Simulation summary

Ti$_{4}$Ga$_{2}$C$_{3}$ [R$\bar{3}$m, No. 166], species: Fe by r²SCAN => energy released on reaction with solid Fe 0.34 eV per Fe atom, first-step mass gain due to Fe uptake 6.8 %